Simulation summary

Q: What does PBEsol on r2SCAN+rVV10 geometries give for a free-standing (100) film of 8 cation layers cut from tetragonal (P42/nmc) Hf0.5Zr0.5O2 (indexed on a 3.6 × 3.6 × 5.2 Å cell, Hf and Zr in alternate planes, with 1 H2O taken up on each face per 37 Å² cell) (remark: not checked against measurements; it may have no barrier to the lower form; only metastable)?
A: The total energy referenced to the bulk monoclinic (P21/c) crystal and isolated H₂O molecules at T = 0 K is 291.2 meV per cation.